{"formula": "zb-ZnO with 2.08% S on the anion sublattice", "case": "stress-free, Zn48O47S cell", "xc": "HSE06 on r2SCAN+rVV10 geometries", "remark": "not checked against measurements", "valence-band maximum relative to that of the wurtzite phase, aligned at the anions [eV]": -0.03, "CBM offset from the wurtzite phase with alignment at the anions [eV]": -0.11}
{"formula": "Mg/Si co-doped rocksalt Al0.75Sc0.25N with 8.33% Mg and 8.33% Si on the cation sites", "case": "stress-free, one quasi-random Al28Sc12Si4Mg4N48 cell", "xc": "HSE06 on r2SCAN+rVV10 geometries", "remark": "not checked against measurements", "valence-band maximum relative to that of the wurtzite phase, aligned at the anions [eV]": 0.71, "CBM offset from the wurtzite phase with alignment at the anions [eV]": -0.33}
{"formula": "zinc blende AlN with In on 8.33% of the cation sites and La on 8.33% of the cation sites", "case": "stress-free, one quasi-random Al40In4La4N48 cell", "xc": "HSE06 on r2SCAN+rVV10 geometries", "remark": "not checked against measurements", "valence-band maximum relative to that of the wurtzite phase, aligned at the anions [eV]": -0.25, "CBM offset from the wurtzite phase with alignment at the anions [eV]": -0.24}
{"formula": "layered hexagonal (held flat) AlN with Mg on 16.7% of the cation sites and Sn on 16.7% of the cation sites", "case": "stress-free, one quasi-random Al32Mg8Sn8N48 cell", "xc": "HSE06 on r2SCAN+rVV10 geometries", "remark": "not checked against measurements", "valence-band maximum relative to that of the wurtzite phase, aligned at the anions [eV]": 0.59, "CBM offset from the wurtzite phase with alignment at the anions [eV]": 0.38}
{"formula": "ZB Al0.75Sc0.25N:Si,C (4.17% of cations replaced by Si, 4.17% of anions by C)", "case": "stress-free, one quasi-random Al34Sc12Si2C2N46 cell", "xc": "HSE06 on r2SCAN+rVV10 geometries", "remark": "not checked against measurements", "valence-band maximum relative to that of the wurtzite phase, aligned at the anions [eV]": 0.02, "CBM offset from the wurtzite phase with alignment at the anions [eV]": -0.75}